Q: What does r²SCAN give for LaYPd4Al2 (P-6m2)?
A: The absorptive part of the interband relative permittivity at 3 eV is 9.8 and the absorptive part of the interband relative permittivity at 5 eV is 7.2.

Task: estimate the r²SCAN result for Y2RuSnC (yttrium ruthenium tin carbide) (P4/mmm).
Answer: absorptive part of the interband relative permittivity at 3 eV 11 and absorptive part of the interband relative permittivity at 5 eV 7.5

Q: What does r²SCAN give for Ti2CoNi (P4/mmm)?
A: The absorptive part of the interband relative permittivity at 0.5 eV is 89, the absorptive part of the interband relative permittivity at 0.75 eV is 41, the absorptive part of the interband relative permittivity at 1 eV is 20, the absorptive part of the interband relative permittivity at 1.25 eV is 15, the absorptive part of the interband relative permittivity at 1.5 eV is 14 and the absorptive part of the interband relative permittivity at 2 eV is 12.

Task: estimate the r²SCAN result for the Ba-Ag-Zn compound BaAg2Zn3 (C2/m).
Answer: absorptive part of the interband relative permittivity at 0.5 eV 92, absorptive part of the interband relative permittivity at 0.75 eV 63, absorptive part of the interband relative permittivity at 1 eV 42, absorptive part of the interband relative permittivity at 1.25 eV 29, absorptive part of the interband relative permittivity at 1.5 eV 22 and absorptive part of the interband relative permittivity at 2 eV 13

Q: What does r2SCAN+rVV10 give for Au2S (gold sulfide) (P4/nmm)?
A: The absorptive part of the interband relative permittivity at 0.5 eV is 0.06, the absorptive part of the interband relative permittivity at 0.75 eV is 2.9, the absorptive part of the interband relative permittivity at 1 eV is 4.6, the absorptive part of the interband relative permittivity at 1.25 eV is 6.8, the absorptive part of the interband relative permittivity at 1.5 eV is 5.9 and the absorptive part of the interband relative permittivity at 2 eV is 7.3.

Task: estimate the r²SCAN result for Sc3Cu4Ge2Si2 (Immm).
Answer: absorptive part of the interband relative permittivity at 3 eV 17 and absorptive part of the interband relative permittivity at 5 eV 9.9

Task: estimate the r²SCAN result for the Sc-Ag-Zn compound ScAg3Zn2 (P6_3/mmc).
Answer: absorptive part of the interband relative permittivity at 0.5 eV 86, absorptive part of the interband relative permittivity at 0.75 eV 59, absorptive part of the interband relative permittivity at 1 eV 34, absorptive part of the interband relative permittivity at 1.25 eV 21, absorptive part of the interband relative permittivity at 1.5 eV 15 and absorptive part of the interband relative permittivity at 2 eV 9.0

Q: What does r²SCAN give for SrAg6Sn6 (Immm)?
A: The absorptive part of the interband relative permittivity at 0.5 eV is 110, the absorptive part of the interband relative permittivity at 0.75 eV is 69, the absorptive part of the interband relative permittivity at 1 eV is 41, the absorptive part of the interband relative permittivity at 1.25 eV is 36, the absorptive part of the interband relative permittivity at 1.5 eV is 33 and the absorptive part of the interband relative permittivity at 2 eV is 26.

Task: estimate the r²SCAN result for SrIr2Ge2 (strontium iridium germanide) (I4/mmm).
Answer: absorptive part of the interband relative permittivity at 3 eV 12 and absorptive part of the interband relative permittivity at 5 eV 7.4

Q: What does r²SCAN give for CaPd2P (calcium palladium phosphide) (Pnma)?
A: The absorptive part of the interband relative permittivity at 0.5 eV is 30, the absorptive part of the interband relative permittivity at 0.75 eV is 24, the absorptive part of the interband relative permittivity at 1 eV is 18, the absorptive part of the interband relative permittivity at 1.25 eV is 13, the absorptive part of the interband relative permittivity at 1.5 eV is 12 and the absorptive part of the interband relative permittivity at 2 eV is 15.

Task: estimate the r2SCAN+rVV10 result for As8Te9 (R-3m).
Answer: absorptive part of the interband relative permittivity at 3 eV 12 and absorptive part of the interband relative permittivity at 5 eV 2.4

Q: What does r²SCAN give for V4Sn2CN (P-3m1)?
A: The absorptive part of the interband relative permittivity at 3 eV is 15 and the absorptive part of the interband relative permittivity at 5 eV is 12.

Task: estimate the r2SCAN+rVV10 result for Ra3GaN3 (radium gallium nitride) (P6_3/m).
Answer: absorptive part of the interband relative permittivity at 0.5 eV 0.75, absorptive part of the interband relative permittivity at 0.75 eV 2.5, absorptive part of the interband relative permittivity at 1 eV 2.8, absorptive part of the interband relative permittivity at 1.25 eV 3.3, absorptive part of the interband relative permittivity at 1.5 eV 4.3 and absorptive part of the interband relative permittivity at 2 eV 3.2

Task: estimate the r²SCAN result for Sm3Ru2Ge2 (samarium ruthenium germanide) (Pbcm).
Answer: absorptive part of the interband relative permittivity at 0.5 eV 58, absorptive part of the interband relative permittivity at 0.75 eV 40, absorptive part of the interband relative permittivity at 1 eV 36, absorptive part of the interband relative permittivity at 1.25 eV 32, absorptive part of the interband relative permittivity at 1.5 eV 29 and absorptive part of the interband relative permittivity at 2 eV 22

Task: estimate the r²SCAN result for the Ti-Pd-Pt compound TiPd2Pt (P4/mmm).
Answer: absorptive part of the interband relative permittivity at 3 eV 32 and absorptive part of the interband relative permittivity at 5 eV 6.1

Q: What does r²SCAN give for YbNi2Si2 (ytterbium nickel silicide) (I4/mmm)?
A: The absorptive part of the interband relative permittivity at 0.5 eV is 89, the absorptive part of the interband relative permittivity at 0.75 eV is 50, the absorptive part of the interband relative permittivity at 1 eV is 32, the absorptive part of the interband relative permittivity at 1.25 eV is 22, the absorptive part of the interband relative permittivity at 1.5 eV is 15 and the absorptive part of the interband relative permittivity at 2 eV is 8.4.